* SnO2 in #72, external pressure of 6 GPa: HSE06+D3 lowest optical phonon at the zone centre (negative if imaginary) 101.2 cm⁻¹